Computed values

At the r2SCAN meta-GGA level, Ti-doped tetragonal ZrO2 (P42/nmc) with 3.12% of the cation sites substituted (0 GPa, Zr31TiO64 quasirandom supercell, single configuration) (remark: the same calculation in r2SCAN+rVV10 missed its lab check) shows an energy relative to the polar Pca21 phase of 24.0 meV per formula unit.

At the PBEsol on r2SCAN geometries level, interstitially incorporated Cu in amorphous Ru80P20 (atom relaxed after insertion at the largest voids, unweighted mean over sites) (remark: not checked against measurements; a learned potential made the glass) shows a solution energy (against bulk Cu) of 0.75 eV.